According to r²SCAN ΔSCF on r²SCAN+rVV10 geometries, a surface Hf atom (bonded to 7 O; 1.4 Å below the adsorbate-free surface's top heavy atom) beside reacted XeF2 (split into Xe (with no bond to the surface) and 2 × F (on Hf)) on HfO₂(001) (monoclinic, hydroxylated, bridging OH at 7.6 nm⁻²) (coverage 0.95 per nm²) (remark: its lab check passed, but had no case like this; other products may be lower; less sure for a transition metal in a compound) has a Hf 4f7/2 BE shift from the substrate signal of -0.26 eV, an initial-state contribution to the Hf 4f7/2 core-level shift relative to the substrate peak of -0.42 eV and a final-state term of ΔEB(Hf 4f7/2) relative to the substrate peak of 0.16 eV.